Simulation summary

Tl2Cu2SnSe4 in No. 42, (110) surface plane, 8.0 Å thin film
functional: DFT (LDA)
ionisation energy: 5.35 eV